Calculated properties

Calculations on the reaction Ru(CH3NC(CH3)NCH2)* → Ru* + CH3NC(CH3)NCH2* on Ru(0001) with harmonic transition-state theory on optB88-vdW//rev-vdW-DF2 (remark: the same calculation in rev-vdW-DF2 missed its lab check on barriers) yield a log10 of the forward rate constant in s⁻¹ at 200 °C of 7.4, a log10 of the forward rate constant in s⁻¹ at 300 °C of 8.3, a log10 of the forward rate constant in s⁻¹ at 400 °C of 8.9 and a log₁₀(k_−1/s⁻¹), reverse step, per site with θ = 1 for each reacting adsorbate, T = 300 °C of 6.2.